Computed values

Crystal  Case  Theory  Remark  Result
hydroxylated m-HfO₂(1̄11) surface (OH coverage: 2.3 nm⁻² terminal, 2.3 nm⁻² bridging)  band of the rock of CH3 bonded to C (mixed with the twist of CH2 bonded to C and S; rock of CH2 bonded to C and S; one mode per cell) at the reacting site after the step OH* + EtSH → SEt* + H2O, slab model with a cell area of 1.3 nm²  rev-vdW-DF2  such values missed their lab check in r2SCAN+rVV10; the product may have lower forms  harmonic frequency 1006 cm-1
hydroxylated α-cristobalite SiO₂(101) (single silanols, 4.9 OH/nm²)  band of the O-H stretch of weakly hydrogen-bonded OH bonded to Si (the higher in wavenumber of 2 such; 2 modes per cell) at the reacting site before the step O-SiMe3* + BCl3 → O-BCl2* + SiMe3Cl (earlier: SiMe3(NMe2) binds at O-H and loses NMe2 as HNMe2), slab model with a cell area of 1.6 nm²  DFT (PBEsol)  such values missed their lab check in r2SCAN+rVV10  harmonic freq. (intensity-weighted avg.) 3575 cm-1